Computed values

With r²SCAN, we obtain for a neutral Fe monovacancy (V_Fe) (13-fold site) in Fe₆BSi₂ (P31m, No. 157) (simulation box of 27 atoms) a density of states within about 0.4 eV of the Fermi level of 0.469 states/eV per atom, a spin polarisation near the Fermi level of -54.91 %, a net spin moment of the cell of 37.72 μB and a largest spin moment on one atom of 2.512 μB. Calculations on N substituting for O (site 4 of 5) in NaNb3O8 (Pmmn) (1 in 32) with MACE-MPA-0 (machine-learned potential) yield a substitution energy of 4.18 eV. Calculations on GaRh₂LaGe (I4mm, No. 107) with HSE yield a density of states within about 0.4 eV of the Fermi level of 0.380 states/eV per atom. With LDA+U, we obtain for O-site C (C_O) (site 3 of 4) in VTaO₅ (Pnma, No. 62) (substitution level 1/20) a net spin moment of the cell of 2 μB. With r²SCAN, we obtain for CuPtIr₄ (Amm2, No. 38) a volume of 14.1 Å³ per atom. Calculations on CuRb₅Sb₂ (R-3m, No. 166) with HSE yield a formation energy of -0.40 eV per atom. Calculations on GaFe₅Ti₄(101) surface (P4/mmm, No. 123) (8.6 Å thin film) with r2SCAN+rVV10 (remark: doubtful) yield a net magnetic moment of 0.56 μB per atom. With HSE, we obtain for the (110) surface of HfZrMoZn (F-43m) (9.3 Å film) a computed band gap of 0.00 eV. Calculations on a (110) slab of In₂Pd₃Sb (thickness ≈ 12 Å, indices referred to the ordered cell, Ga substituted for the outermost In) with HSE yield a density of states within about 0.2 eV of the Fermi level of 0.377 states/eV per atom. With r²SCAN, we obtain for vanadium-site Hf (Hf_V) (site 2 of 4) in V₄CaO₁₀ (Pm, No. 6) (substitution level 1/8) a density of states within about 0.4 eV of the Fermi level of 0.172 states/eV per atom, a spin polarisation near the Fermi level of -0.95 %, a net spin moment of the cell of 0.676 μB and a largest spin moment on one atom of 0.682 μB. With r2SCAN+SOC, we obtain for Bi₂AuPd₃Sb₆ (R-3, No. 148) (remark: doubtful: it includes the strain energy of another functional's geometry) a formation energy of -0.23 eV per atom. With r2SCAN+SOC, we obtain for a neutral Ag monovacancy (V_Ag) (next to 6 Ag and 6 Pd) in Ag₅Pd₂ (P-1, No. 2) (in the silver-rich limit, using a cell of 28 atoms) (remark: doubtful: it includes the strain energy of another functional's geometry) a formation energy of 1.28 eV. With LDA, we obtain for CoTiP(010) surface (Pnma, No. 62) (3.5 Å thin film) a work function of 4.51 eV. Calculations on N-site Se (Se_N) (next to 3 Hf and 3 Zr) in TiZr₄Hf₃N₈ (R-3m, No. 166) (substitution level 1/16) with OFR2 yield a density of states within about 0.4 eV of the Fermi level of 0.353 states/eV per atom. With r²SCAN, we obtain for a neutral Ni monovacancy (V_Ni) (site 2 of 3) in Ni₃Fe₄ (P-1, No. 2) (simulation box of 28 atoms) a density of states within about 0.4 eV of the Fermi level of 0.701 states/eV per atom, a spin polarisation near the Fermi level of -60.58 %, a net spin moment of the cell of 53.52 μB and a largest spin moment on one atom of 3.010 μB. Calculations on C-site B (B_C) (next to 4 Ge) in Ge₆Si₅C₃ (Cm, No. 8) (substitution level 1/6) with HSE yield a density of states within about 0.4 eV of the Fermi level of 0.076 states/eV per atom.